Computed values

Formula  Theory  Remark  Result  measured
Si (100) (Fd-3m) with a CaSnO3 (10-14) (R-3) overlayer, coincidence cell 2  r2SCAN+rVV10 with HSE06 band edges  -  valence offset (film less substrate) -3.81 eV; conduction offset (film less substrate) -0.123 eV  -
Sb2Te3 (0001) (R-3m) with an YNbO4 (010) (C2/c) overlayer  r2SCAN+rVV10 with HSE06 band edges  -  valence offset (film less substrate) -3.42 eV; conduction offset (film less substrate) 1.56 eV  -
BaSnO3 (100) (Pm-3m) with a CdSnAs2 (100) (I-42d) overlayer, coincidence cell 2  r2SCAN+rVV10 with HSE06 band edges  -  valence offset (film less substrate) 2.71 eV  -
GeTe (110) (Fm-3m) with a Th2N2Te (103) (I4/mmm) overlayer  r2SCAN+rVV10 with HSE06 band edges  -  valence offset (film less substrate) -0.657 eV; conduction offset (film less substrate) 1.11 eV  -
Ag2SiS3 (10-1) (P21/c) with a K2PtCl6 (111) (Fm-3m) overlayer, coincidence cell 2  r2SCAN+rVV10 with HSE06 band edges  -  valence offset (film less substrate) -1.37 eV; conduction offset (film less substrate) -0.956 eV  -
Si (110) (Fd-3m) with a SrMg2As2 (0001) (P-3m1) overlayer, coincidence cell 2  r2SCAN+rVV10 with HSE06 band edges  -  valence offset (film less substrate) -0.538 eV; conduction offset (film less substrate) 0.204 eV  -
CuAlO2 (01-12) (R-3m) with a LaAsTe (001) (Pnma) overlayer  r2SCAN+rVV10 with HSE06 band edges  -  valence offset (film less substrate) 1.99 eV; conduction offset (film less substrate) -1.06 eV  -
CdCN2 (01-12) (R-3m) with a ZnGa2S4 (100) (I-4) overlayer  r2SCAN+rVV10 with HSE06 band edges  -  valence offset (film less substrate) -2.25 eV; conduction offset (film less substrate) -2.27 eV  -
NaMgF3 (010) (Pnma) with a ZnGeP2 (100) (I-42d) overlayer  r2SCAN+rVV10 with HSE06 band edges  -  valence offset (film less substrate) 5.17 eV; conduction offset (film less substrate) -2.57 eV  -
MgAs4 (101) (P41212) with a SrTiO3 (100) (Pm-3m) overlayer  r2SCAN+rVV10 with HSE06 band edges  -  valence offset (film less substrate) -2.63 eV; conduction offset (film less substrate) -0.695 eV  -
Fm-3m K2O(111) on I4/m Ga2Te5(100)  r2SCAN+rVV10 with HSE06 band edges  -  valence offset (film less substrate) 0.137 eV; conduction offset (film less substrate) 1.86 eV  -
Sr2TiO4 (001) (I4/mmm) with a Gd3NbO7 (010) (Cmcm) overlayer  r2SCAN+rVV10 with HSE06 band edges  4f levels left out  valence offset (film less substrate) -0.679 eV; conduction offset (film less substrate) 0.0463 eV  -
As2Se3 (010) (P21/c) with a FeSi (110) (P213) overlayer  r2SCAN+rVV10 with HSE06 band edges  -  valence offset (film less substrate) 0.206 eV; conduction offset (film less substrate) -0.303 eV  -
Fm-3m GeTe(100) on F-43m SiC(110)  r2SCAN+rVV10 with HSE06 band edges  -  valence offset (film less substrate) 2.13 eV; conduction offset (film less substrate) 0.192 eV  -
KBr (100) (Fm-3m) with a Cu2ZnGeS4 (001) (I-42m) overlayer  r2SCAN+rVV10 with HSE06 band edges  -  valence offset (film less substrate) 2.00 eV; conduction offset (film less substrate) -1.86 eV  -
CaF2 (111) (Fm-3m) with a Mg2Si (111) (Fm-3m) overlayer  r2SCAN+rVV10 with HSE06 band edges  -  valence offset (film less substrate) 7.47 eV; conduction offset (film less substrate) -1.49 eV  -
R-3m GaGeTe(0001) on P63/mmc MoTe2(0001)  r2SCAN+rVV10 with HSE06 band edges  -  valence offset (film less substrate) 0.442 eV; conduction offset (film less substrate) 0.0376 eV  -
F-43m InAs(110) on P63mc BeO(10-10), fit 2  r2SCAN+rVV10 with HSE06 band edges  -  valence offset (film less substrate) 3.54 eV; conduction offset (film less substrate) -5.76 eV  -
Fm-3m PbTe(110) on P21/c SrNb2O6(010)  r2SCAN+rVV10 with HSE06 band edges  -  valence offset (film less substrate) 3.52 eV; conduction offset (film less substrate) -0.610 eV  -
Ba2Bi2O5 (100) (P21/c) with a Cu2ZnSiS4 (010) (Pmn21) overlayer  r2SCAN+rVV10 with HSE06 band edges  -  valence offset (film less substrate) 0.747 eV; conduction offset (film less substrate) 0.718 eV  -
Ge (100) (Fd-3m) with a MgF2 (100) (P42/mnm) overlayer  r2SCAN+rVV10 with HSE06 band edges  -  valence offset (film less substrate) -6.69 eV; conduction offset (film less substrate) 2.27 eV  -
Fm-3m Tl2PtCl6(110) on Pm-3m BaSnO3(110)  r2SCAN+rVV10 with HSE06 band edges  -  valence offset (film less substrate) 0.149 eV; conduction offset (film less substrate) 0.126 eV  -
R-3c TeO3(01-12) on P21 Te2O5(001)  r2SCAN+rVV10 with HSE06 band edges  -  valence offset (film less substrate) -0.828 eV; conduction offset (film less substrate) -1.02 eV  -
CaO (100) (Fm-3m) with a ScAlO3 (100) (Pnma) overlayer  r2SCAN+rVV10 with HSE06 band edges  -  valence offset (film less substrate) -1.30 eV; conduction offset (film less substrate) -0.0721 eV  -
Cu3NbS4 (100) (P-43m) with a BiOF (001) (P4/nmm) overlayer  r2SCAN+rVV10 with HSE06 band edges  -  valence offset (film less substrate) -2.18 eV; conduction offset (film less substrate) -0.552 eV  -
CuGaSe2 (110) (I-42d) with a Ge (110) (Fd-3m) overlayer  r2SCAN+rVV10 with HSE06 band edges  -  valence offset (film less substrate) 0.951 eV; conduction offset (film less substrate) 0.258 eV  the interface of Ge with CuGaSe2: valence band offset = 0.62 eV (Ge's edge is the higher, amorphous Ge on fractured CuGaSe2, photoemission)
SrCO3 (101) (Pnma) with a MgTi2O5 (110) (Cmcm) overlayer  r2SCAN+rVV10 with HSE06 band edges  -  valence offset (film less substrate) -0.691 eV; conduction offset (film less substrate) -2.64 eV  -
SnO2 (100) (P42/mnm) with a SrSe (100) (Fm-3m) overlayer  r2SCAN+rVV10 with HSE06 band edges  -  valence offset (film less substrate) 3.06 eV; conduction offset (film less substrate) 3.15 eV  -
Al2O3 (01-12) (R-3c) with a CaMg2Sb2 (0001) (P-3m1) overlayer, coincidence cell 3  r2SCAN+rVV10 with HSE06 band edges  -  valence offset (film less substrate) 4.54 eV; conduction offset (film less substrate) -2.48 eV  -
P-421m AgYTe2(101) on Pnma SnSe(100), fit 2  r2SCAN+rVV10 with HSE06 band edges  -  valence offset (film less substrate) -0.763 eV; conduction offset (film less substrate) -0.309 eV  -
P-31m CaSb2O6(11-20) on P42/mnm SnO2(100)  r2SCAN+rVV10 with HSE06 band edges  -  valence offset (film less substrate) 0.00670 eV; conduction offset (film less substrate) 1.96 eV  -
LaOF (101) (P4/nmm) with an As2Te3 (001) (C2/m) overlayer  r2SCAN+rVV10 with HSE06 band edges  -  valence offset (film less substrate) 2.15 eV; conduction offset (film less substrate) -3.58 eV  -